{"formula": "C18H16N2O4", "sg": "P-1", "case": "at 3 GPa", "xc": "r2SCAN+D3(BJ)", "remark": "doubtful", "average electron effective mass [mₑ]": 2.59}
{"formula": "cubic potassium niobium oxide", "case": "at 16 GPa", "xc": "r²SCAN", "average electron effective mass [mₑ]": 0.40}
{"formula": "Ga3Al5PAs7", "sg": "R3m", "case": "on the lattice of In3Al5PAs7", "xc": "r²SCAN", "average electron effective mass [mₑ]": 0.08}
{"formula": "C6H11NO2", "sg": "P-1", "case": "+0.5% uniaxial strain along [010]", "xc": "r2SCAN+D3(BJ)-ATM", "remark": "doubtful: a label or description may not fit the structure that was computed", "average electron effective mass [mₑ]": 2.40}